First-principles data

painite (CaAl9ZrO15(BO3))
functional: r2SCAN
per-atom electron population of the occupied O(2p) states: 5.1
centre of gravity of the occupied O 2p states with respect to the top of the valence band: -2.45 eV

monoclinic Ba2ScUS6 in P21/c, No. 14
functional: r2SCAN+rVV10
per-atom electron population of the occupied Ba(5p) states: 6.0
centre of gravity of the occupied Ba 5p states with respect to the top of the valence band: -12.18 eV
per-atom electron population of the occupied Sc(3d) states: 1.6
per-atom electron population of the occupied U(6d) states: 2.8
per-atom electron population of the occupied U(5f) states: 2.8
centre of gravity of the occupied U 5f states with respect to the top of the valence band: -0.93 eV

monoclinic CoMnS4 in P21/c, No. 14
functional: r2SCAN
per-atom electron population of the occupied Co(3d) states: 7.7
occupied Co 3d band center relative to the Fermi level: -2.32 eV
per-atom electron population of the occupied Mn(3d) states: 5.8
occupied Mn 3d band center relative to the Fermi level: -2.42 eV
per-atom electron population of the occupied S(3p) states: 4.3
occupied S 3p band center relative to the Fermi level: -5.22 eV

L12 ScPt3 in Pm-3m, No. 221
functional: r2SCAN
per-atom electron population of the occupied Sc(3d) states: 1.9
occupied Sc 3d band center relative to the Fermi level: -3.08 eV
per-atom electron population of the occupied Pt(5d) states: 8.9
occupied Pt 5d band center relative to the Fermi level: -3.38 eV